Formula & Case & Method & Remark & H$_{rel}$ (298 K, separated reactants as zero) [kJ mol⁻¹] \\
\hline
reactant complex of the gas-phase ligand exchange BH(CH3)2 + BH3 → BH2CH3 + BH2CH3 & calculated as a singlet & PBE0-D3(BJ)//ωB97X-D3(BJ) & not checked against measurements & -158.8 \\
reactant complex of the gas-phase ligand exchange Sc(N(CH3)2)3 + SiH2Cl2 → Sc(N(CH3)2)2Cl + SiH2ClN(CH3)2 & calculated as a singlet & PBE0-D3(BJ)//ωB97X-D3(BJ) & not checked against measurements & -81.8 \\